According to RPBE//rev-vdW-DF2, the reaction Ru(dmbd)* + O* → Ru* + CH3C(CH2)C(CH2)(CH3)O* on Ru(0001) (dmbd: 2,3-dimethylbutadiene) (remark: the saddle is only one stage's, and another may be higher; DFT didn't follow the whole path) has an activation energy relative to the separately adsorbed reactants of 3.24 eV.

According to rev-vdW-DF2, the reaction MoO(acac)2(OH)* + H* → MoO(acac)2* + H2O* on Mo(110) (acac: acetylacetonate) (remark: this method missed its lab check; only an estimate, as no saddle converged) has an activation energy relative to the separately adsorbed reactants of 1.34 eV.

According to r2SCAN+rVV10//rev-vdW-DF2, the reaction Rh(acac)2* + O* → Rh(acac)* + CH3C(O)2CHC(CH3)O* on Rh(111) (acac: acetylacetonate) (remark: the same calculation in rev-vdW-DF2 missed its lab check; close to its periodic image, so may depend on the cell's size; DFT didn't follow the whole path; the slab's lower magnetic state isn't used) has an activation energy relative to the separately adsorbed reactants of 2.55 eV.

According to optB88-vdW//rev-vdW-DF2, the elementary step Me-amd_ads + NH₃_ads → HMe-amd_ads + NH₂_ads on the (111) facet of Ir (HMe-amd: N,N'-dimethylacetamidine, Me-amd: N,N'-dimethylacetamidinate) (remark: the same calculation in rev-vdW-DF2 missed its lab check) has an activation energy relative to the separately adsorbed reactants of 0.93 eV.